First-principles data

Formula & Space group & Functional & Shear modulus (Hill average) [GPa] & Young's modulus (Hill average) [GPa] & Poisson's ratio (Hill average) & Longitudinal speed of sound in a polycrystal [km/s] & Transverse speed of sound in a polycrystal [km/s] \\
\hline
Sn4HgPbS2Te4 & Cm & GGA-PBEsol & 14.93 & 37.70 & 0.262 & 2.586 & 1.468 \\